Calculated properties

Task: estimate the TASK on r2SCAN+rVV10 geometries result for a shorted capacitor of polar (Pca21) HfO2 (001) between W(110) electrodes (8 cation planes thick, bcc W strained to fit the film, abrupt single-domain model, polarization counted from cubic fluorite, with 1/2 N added for each outermost cation at its top interface) (remark: not checked against measurements; such voltages were far off in lab checks, mostly with the wrong sign).
Answer: (φn^top − φn^bottom)/e at zero displacement field -0.09 V

Q: What does HSE give for substitutional As on the Se site in freestanding 1T-SnSe2 monolayer?
A: The favoured charge state q for EF in the middle of the gap is 1 e, the stable charge state, max. is 1 e and the lower limit of the stable charge-state range is -1 e.